CdHgZn3S5 in R3m
functional: Stillinger-Weber (force field)
min. optical phonon freq. at Γ (imag. as negative): 38.83 cm⁻¹